According to r2SCAN, an O atom (bonded to 1 Ga and 3 Zn; 3.65 Å from the defect) at an O vacancy holding one H (charge +1; as H on metal; the missing O was bonded to 1 Ga and 2 Zn; nearest metals Zn at 1.8 Å, Ga at 1.8 Å, Ga at 2.8 Å, Zn at 2.9 Å and Zn at 3.4 Å) in amorphous oxide with a metal composition of In:Ga:Zn = 1:3:6 (remark: not checked against measurements; a learned potential made the glass; without the cell's charged background, about 0.2 eV higher per unit of positive charge; with the core hole its sign may differ) has an initial-state contribution to the O 1s binding energy shift from the average over O atoms in the defect-free film of 0.49 eV and an initial-state O 1s core-level binding energy shift relative to the same atom in the defect-free structure of 0.04 eV.